Q: What does SCAN give for Pb2ZrTiO6 [I4mm] (-1% biaxial strain in the (001) plane) (remark: doubtful)?
A: The mean electron effective mass is 0.91 m_e.

Q: What does r²SCAN give for YBiAl$_2$O$_6$ [No. 164]?
A: The mean electron effective mass is 0.46 m_e.

Task: estimate the DFT-LDA result for MgNiS2 [Fd-3m].
Answer: formation energy -0.83 eV/atom

Task: estimate the GFN1-xTB (tight binding) result for ZrWSSe$_3$ [No. 156].
Answer: density of states within about 0.2 eV of the Fermi level 0.193 states/eV per atom, shear modulus (Hill average) 21.07 GPa, Young's modulus (Hill average) 55.53 GPa, elastic constant C11 130.5 GPa, elastic constant C12 46.92 GPa and elastic constant C13 15.89 GPa

Task: estimate the GGA-PBE result for TiMo2 [Fmmm] (+1% uniaxial strain along [010]).
Answer: volume 16.0 Å³/atom

Task: estimate the MACE-MPA-0 (machine-learned potential) result for a 2D form of AsSbSTe$_2$ (+1% in-plane biaxial strain).
Answer: energy relative to the unstrained cell 1.447 meV/atom and mean in-plane stress, positive in tension 0.785 N/m

Q: What does DFT-LDA give for TiSiC2 [R3m]?
A: The hole mass (harmonic mean over directions) is 1.357 m_e.

Task: estimate the GGA-PBEsol result for ordered Sc$_{0.6}$In$_{0.4}$N [No. 166].
Answer: mean electron effective mass 0.60 m_e

Task: estimate the LDA+U result for Ni$_2$AlO$_4$ [No. 227].
Answer: net magnetic moment 0.43 μB/atom

Q: What does GGA-PBEsol give for ZrTaC$_2$ [No. 166] ([0001] axis strained uniaxially by +1.2%)?
A: The mean transverse strain is -0.289 %.

Q: What does MACE-MPA-0 (machine-learned potential) give for ordered Ga$_{0.5}$Al$_{0.5}$N [No. 156]?
A: The formation energy is -0.99 eV/atom.

Task: estimate the TPSS result for BC8 Ge.
Answer: density of states within about 0.2 eV of the Fermi level 0.199 states/eV per atom

Task: estimate the TPSS result for ordered Ta$_{0.5}$Nb$_{0.5}$C [No. 123] ([110] axis strained uniaxially by -0.75%).
Answer: density of states within about 0.2 eV of the Fermi level 0.331 states/eV per atom, mean Fermi velocity 8.693 10⁵ m/s, energy relative to the unstrained cell 1.151 meV/atom and uniaxial stress, positive in tension -4.528 GPa

In experiments on NaFeO2 (β, Pna21), the ordered moment is 4.2 μB (for Fe, 290 K).
Q: What does LDA+U give for NaFeO$_2$ [No. 12]?
A: The largest spin moment on one atom is 4.190 μB.

Q: What does EAM (force field) give for AgCuAl2 [P-6m2] (remark: doubtful: it relaxed to a cell whose proportions differ from the given one's by over 8%; without LO-TO splitting)?
A: The highest zone-center phonon frequency is 275 cm-1.

Q: What does r2SCAN+D4 give for GaAlNSb [No. 160] (remark: doubtful: it includes the strain energy of another functional's geometry)?
A: The formation energy is -0.16 eV/atom.

Q: What does PET-OMat-S (machine-learned potential) give for MoAl$_2$ [No. 123]?
A: The volume is 19.1 Å³/atom.

Q: What does DFT-LDA give for ordered ScIn$_{0.5}$Ga$_{0.5}$O$_3$ [No. 164] ((0001) in-plane biaxial strain of +2%)?
A: The volume is 12.0 Å³/atom.

Q: What does PET-OMat-S (machine-learned potential) give for Li$_2$FeP$_2$Te$_6$ [No. 149] (remark: without LO-TO splitting)?
A: The highest zone-center phonon frequency is 399 cm-1.

Task: estimate the HSE06@PBE result for BAlAsSb [No. 160].
Answer: calculated band gap 1.26 eV

Q: What does PBE0 give for CdZn$_5$O$_6$ [No. 156]?
A: The calculated smallest direct gap is 2.350 eV.

Q: What does GGA-PBE give for ordered Si$_{0.5}$Ge$_{0.5}$ [No. 194]?
A: The density is 4.559 g/cm³, the mean distance to the nearest neighbour is 2.641 Å, the lattice constant a is 3.825 Å, the lattice constant c is 5.789 Å and the shortest distance from Si to another atom is 2.641 Å.

Task: estimate the DFT-LDA result for CrTiN$_2$ [No. 166].
Answer: calculated band gap 0.00 eV

Task: estimate the GGA-PBE result for NiFe [No. 221] (remark: without LO-TO splitting).
Answer: highest zone-center phonon frequency 207 cm-1